Computed values

compound	space group	functional	remark	highest optical phonon frequency at Γ [cm-1]
Mn₄Ni₅	I4/mmm, tetragonal	PET-OMat-S (machine-learned potential)	not the ground state; without LO-TO splitting	254